DFT results

crystal & symmetry & functional & shear modulus [GPa] & Young's modulus [GPa] & Poisson ratio & density [g/cm³] & hydrostatic bulk modulus [GPa] & universal anisotropy index \\
\hline
Ba4Bi3InO12 & Im-3m & r2SCAN meta-GGA & 73.6 & 184 & 0.25 & 7.73 & 124 & 0.17 \\